SrAl₂O₄ (strontium aluminate) [C2, #5], (010) biaxial strain, ε = -1.5% by r2SCAN+D4 => mean high-frequency relative permittivity 2.766, polarization-averaged long-wavelength refractive index 1.663 [lab value: unstrained SrAl2O4 (P21): refractive index = 1.649 (at 589 nm, least principal value)]
Cs₂CaI₃Cl [Immm, #71] by LDA => mean high-frequency relative permittivity 3.116, polarization-averaged long-wavelength refractive index 1.765
Rb₂SeCl₄IBr [I4mm, #107], +2.4% biaxial strain in (110), no Poisson relaxation by r2SCAN+D3(BJ)-ATM => mean high-frequency relative permittivity 3.603, polarization-averaged long-wavelength refractive index 1.898
Y₄Te₃SeF₄ [Cm, #8] by PBEsol (remark: doubtful) => mean high-frequency relative permittivity 7.626, polarization-averaged long-wavelength refractive index 2.762
FrCs₂I₃Br₆ [C2/m, #12] by r2SCAN+D4 => mean high-frequency relative permittivity 3.544, polarization-averaged long-wavelength refractive index 1.883
Rb₂SnCl₂Br₄ [C2/m, #12] by r2SCAN => mean high-frequency relative permittivity 3.028, polarization-averaged long-wavelength refractive index 1.740
Mg2AlIn3Se8 [R-3m] by AK13 => mean high-frequency relative permittivity 5.764, polarization-averaged long-wavelength refractive index 2.401
PbTi₂SnO₆ [R3m, #160] by r2SCAN => mean high-frequency relative permittivity 6.699, polarization-averaged long-wavelength refractive index 2.588
Sr₃Y₄O₉ [R3, #146] by PBEsol => mean high-frequency relative permittivity 3.978, polarization-averaged long-wavelength refractive index 1.994, birefringence (n_e − n_o) 0.017
RbKNa₄H₆ [C2/m, #12] by r2SCAN => mean high-frequency relative permittivity 2.741, polarization-averaged long-wavelength refractive index 1.656
CdZn₅S₄Se₂ [P3m1, #156] by PBEsol (remark: doubtful) => mean high-frequency relative permittivity 6.687, polarization-averaged long-wavelength refractive index 2.586
In₃GaGe₄O₁₄ [R3̄m, #166] by r2SCAN+D3(BJ) => mean high-frequency relative permittivity 4.295, polarization-averaged long-wavelength refractive index 2.072
Cu₂SiS₂Te [Imm2, #44] by r2SCAN (remark: doubtful) => mean high-frequency relative permittivity 8.925, polarization-averaged long-wavelength refractive index 2.987
AlGa3Se6 [Cm] by PBEsol => mean high-frequency relative permittivity 6.034, polarization-averaged long-wavelength refractive index 2.457
RbSrTlCl₆ [P312, #149] by r2SCAN+D4 => mean high-frequency relative permittivity 2.648, polarization-averaged long-wavelength refractive index 1.627, birefringence (n_e − n_o) -0.068
Na₂LiAgAu₂C₆ [C2, #5] by PBEsol => mean high-frequency relative permittivity 4.371, polarization-averaged long-wavelength refractive index 2.091
Cs5Rb3Te4 [Pm] by PBEsol => mean high-frequency relative permittivity 4.226, polarization-averaged long-wavelength refractive index 2.056
Zr₂TiGeO₈ [Pmmm, #47] by PBEsol+U => mean high-frequency relative permittivity 5.629, polarization-averaged long-wavelength refractive index 2.373
CsSrBiBr6 [P312] by PBEsol+D3(BJ) => mean high-frequency relative permittivity 3.057, polarization-averaged long-wavelength refractive index 1.748, birefringence (n_e − n_o) -0.108
Cs2HfBr4I2 [I4/mmm] by PBEsol => mean high-frequency relative permittivity 3.808, polarization-averaged long-wavelength refractive index 1.951, birefringence (n_e − n_o) 0.071
AgBC₄P₄ [P4̄3m, #215] by PBEsol => mean high-frequency relative permittivity 3.886, polarization-averaged long-wavelength refractive index 1.971, birefringence (n_e − n_o) 0.000
AuPO4 [I-4] by HLE16 => mean high-frequency relative permittivity 5.690, polarization-averaged long-wavelength refractive index 2.385
Rb₂HfBr₄I₂ [C2/m, #12] by PBEsol => mean high-frequency relative permittivity 3.748, polarization-averaged long-wavelength refractive index 1.936
Cd₂HgZn₃S₆ [P3m1, #156], (101̄0) biaxial strain, ε = +2% by PBEsol (remark: doubtful) => mean high-frequency relative permittivity 7.011, polarization-averaged long-wavelength refractive index 2.648